Computed values

1. BaPbO2 in P3121: r²SCAN net spin moment 0.0 μB per atom
2. RhPtGe2 in P2_1/m, no. 11: r²SCAN net spin moment 0.0 μB per atom
3. Cs2InCrF6 in Fm-3m, no. 225: r²SCAN net spin moment 0.0 μB per atom
4. Ta14Te7Se19 in R3, no. 146: r2SCAN+rVV10 net spin moment 0.0 μB per atom
5. Na5InTe3 in P2_1/c, no. 14: r2SCAN+rVV10 net spin moment 0.0 μB per atom
6. E-phase TiNiSi: r²SCAN net spin moment 0.0 μB per atom
7. Ca2NiSi3 in Fmmm, no. 69: r²SCAN net spin moment 0.0 μB per atom
8. orthorhombic CdP2: r2SCAN+rVV10 net spin moment 0.0 μB per atom